Simulation summary

Hf$_{0.75}$Zr$_{0.25}$O$_2$ (polar orthorhombic Pca2₁) doped with Ga on 12.5% of the cation sublattice and charge-balanced by vacancies on 3.12% of O sites (stress-free, single Hf$_{21}$Zr$_7$Ga$_4$O$_{62}$ special quasirandom structure, collective polarization reversal through the Pbcm intermediate with oxygen crossing the cation planes) was studied in r2SCAN+rVV10 (remark: includes an atom's hop to another site), where its V/N$_{cation}$ at the transition state equals 32.42 Å^3 and its computed energy band gap (at the transition state) equals 4.12 eV.

Within r2SCAN+rVV10, (Li, Si)-codoped w-GaN with Li on 8.33% and Si on 16.7% of cation sites (zero external stress, single Ga$_{36}$Si$_8$Li$_4$N$_{48}$ SQS cell, lowest-lying free (unconstrained) switching path found, 48-f.u. cell) is found to have a V/N$_{cation}$ at the transition state of 22.29 Å^3, a (c/a)_TS of 1.651 and a computed energy band gap (at the transition state) of 1.33 eV.

Within r2SCAN+rVV10, layered hexagonal phase of GaN containing beryllium at 16.7% and titanium at 16.7% of the cation sites, constrained to stay flat (relaxed lattice parameters and positions (zero stress), one Ga$_{32}$Be$_8$Ti$_8$N$_{48}$ SQS, no configurational averaging) is found to have a cell volume divided by the number of cation sites of 21.27 Å^3 and a c-to-a ratio of 1.429.

layered hexagonal phase of AlN containing magnesium at 16.7% and zirconium at 16.7% of the cation sites, constrained to stay flat (+1% biaxial strain relative to the wurtzite phase's (0001) plane, one Al$_{32}$Mg$_8$Zr$_8$N$_{48}$ SQS cell) was studied in r2SCAN+rVV10, where its cell volume divided by the number of cation sites equals 20.86 Å^3, its c-to-a ratio equals 1.371 and its half the trace of the in-plane stress tensor (tensile positive) equals -19.0 GPa.